DFT results

Task: estimate the TPSS result for tetragonal RuMoTaW [P4mm].
Answer: mean density of states in a window of roughly ±0.2 eV centred on EF 0.667 states/eV per atom and Fermi velocity averaged over the Fermi surface 3.648 10⁵ m/s

Q: What does LDA give for hexagonal Ta3AsP2 [P-6m2]?
A: The mean density of states in a window of roughly ±0.2 eV centred on EF is 0.158 states/eV per atom.

Q: What does PBEsol give for LaPtIrGe2 [I-4m2]?
A: The mean density of states in a window of roughly ±0.2 eV centred on EF is 0.612 states/eV per atom, the arithmetic mean of the Voigt and Reuss shear moduli is 70.17 GPa, the E_VRH is 180.4 GPa, the C11 is 218.6 GPa, the C12 is 89.24 GPa and the C13 is 108.9 GPa.

Task: estimate the SCAN+rVV10 result for Ni2Si [Fm-3m].
Answer: mean density of states in a window of roughly ±0.2 eV centred on EF 0.647 states/eV per atom and Fermi velocity averaged over the Fermi surface 4.405 10⁵ m/s

Q: What does OFR2 give for hexagonal Al2PtHf6 [P-62m]?
A: The mean density of states in a window of roughly ±0.2 eV centred on EF is 0.798 states/eV per atom.

Q: What does r2SCAN give for tetragonal Ru2CaP2 [I4/mmm] (in the YbRu2P2 lattice)?
A: The mean density of states in a window of roughly ±0.2 eV centred on EF is 0.260 states/eV per atom.

Q: What does LDA give for tetragonal Pb2Ba2As2O [I4/mmm] (in the Ba2Ca2As2O lattice)?
A: The mean density of states in a window of roughly ±0.2 eV centred on EF is 0.124 states/eV per atom.

Q: What does rev-vdW-DF2 give for IrS2 [P42/mnm]?
A: The mean density of states in a window of roughly ±0.2 eV centred on EF is 0.933 states/eV per atom.

Task: estimate the OFR2 result for Be5Cu [F-43m].
Answer: mean density of states in a window of roughly ±0.2 eV centred on EF 0.157 states/eV per atom

Q: What does r2SCAN give for tetragonal Ni2RhTi [I4/mmm] (at 4.5 gigapascals)?
A: The mean density of states in a window of roughly ±0.2 eV centred on EF is 0.629 states/eV per atom, the Fermi velocity averaged over the Fermi surface is 2.635 10⁵ m/s, the near-EF spin polarization is -48.75 % and the largest on-site spin moment is 0.510 μB.

Q: What does HSE06 give for tetragonal ZnMoTa2 [P4/mmm]?
A: The mean density of states in a window of roughly ±0.2 eV centred on EF is 0.251 states/eV per atom.

Q: What does r²SCAN+SOC give for LaRhAs [I41md] (-2.25% biaxial strain in the (001) plane, other dimensions held)?
A: The mean density of states in a window of roughly ±0.2 eV centred on EF is 0.497 states/eV per atom, the ΔE vs. the undeformed cell is 16.63 meV atom⁻¹ and the mean in-plane stress σ∥ (positive = tensile) is -5.644 GPa.